AlVO4 (C2/m) | r²SCAN | magnetic moment: 0.0 μB per atom
tetragonal Ba$_4$SrO$_4$ (I4/m, No. 87) | r²SCAN | volume: 24 Å³ per atom
monoclinic BaGeAs$_2$ (C2/c, No. 15) | HSE06+D3 | computed band gap: 1.1 eV
hexagonal ZnMoN$_2$ (P6$_3$mc, No. 186) | r²SCAN+rVV10 | volume: 10 Å³ per atom